Calculated properties

Calculations on an O₂Si≡Si• centre near the SiO₂/Si(110) interface (1.4 Å into the amorphous SiO2 from interface 1, total charge 0, reaction: among the atoms of Si• + H2S, a step that breaks S-H and forms Si-H) with r2SCAN+rVV10 (remark: one path at one site in one model; the products have a lower arrangement; not checked against measurements) yield a final-state energy relative to the isolated neutral dangling bond and gas-phase H₂S of 0.06 eV.
With HSE06 on r2SCAN geometries, we obtain for interstitially incorporated Ge in amorphous Zr₂Al₂O₇ (+3 charge state, Fermi level at the middle of the gap, averaged over supercells using the most stable site in each) (remark: not checked against measurements; a learned potential made the glass) a solution energy (atomic Ge reference) of -2.13 eV.
With PBEsol on HSE06 geometries, we obtain for a Co interstitial defect complexed with In at a substitutional site (Coᵢ–In_Si) in Si (charge 0, spin 1, about C3v symmetry, nucleus: Si with 3 Si at 2.33 to 2.34 Å, 1 In at 2.59 Å and 1 Co at 2.80 Å, 2.8 Å from the atom with the most spin, mean of 3 alike) (remark: the isotropic part lacks core polarization) an isotropic hyperfine constant a(²⁹Si) of -20.3 MHz and a b(²⁹Si) (A∥ = a + 2b) of -3.76 MHz.
With TASK on r2SCAN+rVV10 geometries, we obtain for HfS₂ (P-3m1) with 11.1% V substitution for Hf (1.7×10²¹ cm⁻³) (layered bulk, neutral dopants in a periodic supercell, undoped r2SCAN+rVV10 lattice parameters, without SOC) (remark: not checked against measurements) a centroid of the majority-spin V d resonance in the conduction band, measured from the valence band maximum of 2.33 eV, an E_d,min − E_V for the majority-spin V d level in the conduction band of 2.11 eV, a top of the majority-spin V d level in the conduction band above the valence band edge of 2.56 eV, an occupation of the V d level in the conduction band in the majority-spin channel of 0.0 % and a vanadium share of the majority-spin V d band in the conduction band of 44 %.
Calculations on a free-standing 1.1 nm thick (100) film of AuAl2 [Fm-3m] (7 atomic layers, both faces Al-terminated, 300 K, current along [001]) with PBEsol on rescaled r2SCAN geometries (remark: not checked against measurements) yield a ballistic-limit G/W of 11.2 G₀/nm, a ballistic electrical conductance divided by cross-section area of 0.791 ×10¹⁵ S/m², a ratio of ballistic conductance per cross-sectional area to that of the bulk of 1.07 and a ratio of electrical conductivity to that of the bulk for a common constant relaxation time of 0.878.
With r2SCAN+rVV10, we obtain for polar orthorhombic (Pca21) ZrO₂ with Sc on 6.25% of the cation sites and Cl on 3.12% of the anion sites (no applied stress, one SQS realization with cell contents Zr₃₀Sc₂O₆₂Cl₂) an effective coordination number of scandium of 5.9, a mean bond length of scandium atoms of 2.140 Å, an effective coordination number of zirconium of 6.6, a mean bond length of zirconium atoms of 2.151 Å, an effective coordination number of oxygen of 3.4 and a mean bond length of oxygen atoms of 2.147 Å.
With RPBE, we obtain for Ni segregant at the N-terminated Ir(111)/TiN(111) coincidence interface (areal solute density 1/1.02 nm⁻², commensurate 16:13 surface cells, θ = 13.9°, ε(TiN) = 0.8%, 0.8%) (remark: the same calculation in r2SCAN missed its lab check; an idealized interface, with no sites tried inside the TiN) a change in Griffith work of interfacial separation per solute atom (Rice-Wang, negative if embrittling), solute on the iridium fracture surface of -0.97 eV.
With TASK, we obtain for the Se_N substitutional at an N dangling-bond site with two Si and one Ga neighbour, near a Si₃N₄/polar-face Al₀.₂₅Ga₀.₇₅N interface (interface 1, a-Si₃N₄ on the metal face of Al₀.₂₅Ga₀.₇₅N(0001), 1.4 Å into the Si₃N₄) (remark: one site in one model; shallow levels aren't counted; the carrier is trapped on other atoms nearby) a stable charge state q at E_F = E_V (Al₀.₂₅Ga₀.₇₅N) of 1 e and a thermodynamically stable charge state at E_F = E_CBM in Al₀.₂₅Ga₀.₇₅N of 0.00 e.
Calculations on the reaction SiF* → F* + Si* on Si-terminated tetragonal WSi2(112) precovered with 12.1 O per nm² (surface cell area 1.24 nm²) with harmonic transition-state theory on optB88-vdW//rev-vdW-DF2 (remark: the same calculation in rev-vdW-DF2 missed its lab check on clean surfaces' barriers; the surface itself rearranges; the layer rearranges into a higher form than its reference, and a lower one may exist; an adsorbed state may be short-lived; may include a further rebuilding of the surface) yield a log10 k_fwd (s⁻¹) at 200 °C of 7.6, a log10 k_fwd (s⁻¹) at 300 °C of 8.4 and a log10 k_fwd (s⁻¹) at 400 °C of 9.1.
Calculations on an unsupported (001) film with a thickness of 1.94 nm, made of tetragonal Al₃Zr [I4/mmm, #139] (D0₂₃ structure, 13 atomic layers, Al-terminated on both faces with the cut 2.14 Å above the next Al/Zr layer, 300 K, current along [110]) with PBEsol on rescaled r2SCAN geometries (remark: not checked against measurements) yield a ballistic-limit G/W of 13.0 G₀/nm, a ballistic electrical conductance divided by cross-section area of 0.522 ×10¹⁵ S/m², a ratio of ballistic conductance per cross-sectional area to that of the bulk of 1.20 and a ratio of electrical conductivity to that of the bulk for a common constant relaxation time of 1.03.
With LAK on r2SCAN geometries, we obtain for a Zn atom (bonded to 5 O at 1.97 to 2.19 Å) in amorphous 1:4:1 indium-gallium-zinc oxide (defect-free, melt-quenched sample 4) (remark: such values missed their lab check; a learned potential made the glass) a ⁶⁷Zn quadrupolar coupling constant C_Q of 21.0 MHz.
Calculations on a Ru-for-Al substitution (Ru_Al) in corundum (Al₂O₃) (charge +1, spin 1, about C1 symmetry, nucleus: O with 3 Al at 1.86 to 2.02 Å and 1 Ru at 1.95 Å, 1.95 Å from the atom with the most spin) with HSE yield a ¹⁷O HFC principal value A_ii (lowest in magnitude) of -2.82 MHz, a ¹⁷O principal hyperfine coupling constant (middle by magnitude) of 5.36 MHz, a principal component of A(¹⁷O) with the largest absolute value of -10.7 MHz and an A_iso^core(¹⁷O) of 4.60 MHz.
Calculations on the gas-phase abstraction Pt(MeCp)(CH3)3 + H → Pt(cyclo[C(CH2)CHCHCHCH])(CH3)3 + H2 with transition-state theory with Eckart tunneling on ωB97M-V//ωB97X-D3(BJ) (remark: not checked against measurements) yield a log₁₀[k_∞(400 °C)/(cm³ molec⁻¹ s⁻¹)] of -12.5.
With r²SCAN, we obtain for grain-boundary Pd in fcc Cu (Σ19 symmetric tilt, (331) plane, [1-10] axis) (solute at its minimum-energy site, area per solute 1.11 nm²) a shortest Pd-Cu distance from the solute of 2.57 Å, an atoms-in-molecules (AIM) charge of the Pd solute atom of -0.39 e and a Voronoi volume of the Pd solute of 12.7 Å³.
With HSE, we obtain for a Si dangling bond (backed by two Si and one Ge, a centre of the Pb family) with added S near the interface of SiO₂/Si₀.₇₅Ge₀.₂₅(001) interface with the Si₀.₇₅Ge₀.₂₅ strained to Si (d_int = 0.9 Å (in Si₀.₇₅Ge₀.₂₅, from interface #1)) (remark: one site in one model; the site was built around H, so may be tight; a lower structure may be missing; not checked against measurements) a passivation reaction energy (negative if exothermic) exchanging atoms with orthorhombic S8 (Fermi level at mid-gap of Si0.75Ge0.25) of -0.71 eV and a passivation reaction energy (negative if exothermic) from H2S, releasing H2 (Fermi level at mid-gap of Si0.75Ge0.25) of -0.29 eV.
With ωB97M-V//ωB97X-D3(BJ), we obtain for the gas-phase abstraction Ru(cod)(CO)3 + CH3 → Ru(cyclo[CH2CH2CHCHCH2CHCHCH])(CO)3 + CH4 (cod: 1,5-cyclooctadiene) (remark: this method missed its lab check on activation energies) a ΔH‡ (298 K, doublet path, vs. separated reactants) of 33.1 kJ mol⁻¹.
Calculations on CH3CH2I adsorbed on Mo(110) precovered with 1.1 PhMe per nm² (surface cell area 1.75 nm²) with optB88-vdW//rev-vdW-DF2 (remark: the same calculation in rev-vdW-DF2 missed its lab check on clean surfaces) yield an adsorption energy ΔE_ads (exothermic negative) of -1.33 eV.
Calculations on C on O's site next to N on O's site in HfO2 [Pca21] (in its lowest form at each charge) with DD-r2SCAN (remark: not checked against measurements) yield a P_min (q = +1, E_F at VBM), lowest principal value of the elastic dipole tensor P_ij (P > 0 for expansion) of -7.4 eV, an elastic dipole P_mid (intermediate eigenvalue, positive for outward expansion of the crystal), charge +1, E_F = VBM of 9.4 eV and a highest elastic dipole principal value for the defect with charge +1, Fermi level at the top of the valence band (expansion positive) of 20.2 eV.
Calculations on NHN* → N₂* + H* on Rh(100) with harmonic transition-state theory on r2SCAN+rVV10//rev-vdW-DF2 (remark: the same calculation in rev-vdW-DF2 missed its lab check on barriers) yield a log10 k_fwd (s⁻¹) at 200 °C of 6.0, a log10 k_fwd (s⁻¹) at 300 °C of 7.3, a log10 k_fwd (s⁻¹) at 400 °C of 8.3 and a log10 of the reverse reaction rate per site in s⁻¹ at unit coverages and 300 °C of 2.1.
Calculations on polar orthorhombic ZrO₂ (Pca2₁) with C on 1.56% of anion sites, charge-compensated by vacancies on 1.56% of O sites (no applied stress or strain, modeled with a Zr₃₂CO₆₂ cell) with DFT-LDA (remark: not checked against measurements) yield a direction-averaged optical permittivity of 5.67.
With GGA-PBEsol, we obtain for the band of the symmetric C-H stretch of CH3 bonded to N (one mode per cell) at the reacting site after the step NMe2* → NMe* + CH3* (earlier: NMe2 is adsorbed alone) on bare ruthenium (0001) substrate (cell area 1.0 nm²) (remark: not checked against measurements; the product may have lower forms) an integrated IR absorption intensity per cell, polarised along the surface normal of 11 km/mol.
Calculations on He bound to the Si vacancy in orthorhombic RhSi [Pnma, #62] (nearest neighbors of He: 4 Rh) with PBEsol on rescaled r2SCAN geometries (remark: not checked against measurements) yield a binding energy of interstitial helium to the vacancy excluding ZPE (positive for attraction) of 2.25 eV and an energy released when the vacancy captures an interstitial He atom (positive if exothermic, with r²SCAN zero-point correction) of 2.31 eV.
Calculations on a substrate-free ZrO₂ film with a thickness of 6 cation layers, cut parallel to the (001) plane of the polar Pca21 crystal (c-axis polar slab, 1×2 periodicity, 2 × (OH⁻ on the positive, H⁺ on the negative face), 1 La_Zr and 1 F_O per 53 Å² cell, dopants in the top cation layer of the P− surface) with PBEsol on r2SCAN+rVV10 geometries (remark: not checked against measurements; sensitive to the arrangement of H) yield a dopant-induced shift in the vacuum-level step ΔE_vac (P+ surface minus P− surface) of -0.13 eV.
Calculations on layered hexagonal (held flat) Zn0.67Mg0.33O with S on 4.17% of the anion sites (stress-free, one quasi-random Zn32Mg16O46S2 cell) with r2SCAN+rVV10 (remark: not checked against measurements) yield a lattice constant a of 3.455 Å and a cell length c of 4.418 Å.